## Mo2WNb [Fm-3m], neutral point defect V_Nb, 32-atom supercell, referenced to the pure elements
r²SCAN results
formation energy E_f: 4.4 eV

## Zn8CuHf3 [Cm], neutral point defect V_Zn (site 4 of 4), 36-atom supercell, referenced to the pure elements
r²SCAN results
formation energy E_f: 1.0 eV

## Sr2Ag5Ga3 [P-4m2], neutral Sr vacancy, 30-atom cell, from the pure elements
PET-OMAD-S (machine-learned potential) results
formation energy E_f: 2.9 eV

## BaSO4 [Pnma], neutral point defect V_S, 48-atom supercell, referenced to the pure elements
OFR2 results
remark: doubtful: it includes the strain energy of another functional's geometry
formation energy E_f: 12.5 eV